First-principles data

LiK5As2 (R-3m) was studied in r2SCAN, where its incompressibility equals 16 GPa.
Al4Pt3Co (Im-3m) was studied in r2SCAN, where its incompressibility equals 195 GPa.
V2ZnMg2O8 (C2/m) was studied in HISS, where its incompressibility equals 132 GPa.
Within LDA, PdCs2S2 (Immm) is found to have an incompressibility of 42 GPa.
Within HSE06, LaNa2SbTe4 (P2/m) is found to have an incompressibility of 29 GPa.
PdNbTe2 (P2_1/c) was studied in rVV10, where its incompressibility equals 43 GPa.
AgTaHf (P4/nmm) was studied in PBEsol, where its incompressibility equals 152 GPa.
Pb2CdTe3 (Immm) was studied in r2SCAN, where its incompressibility equals 45 GPa.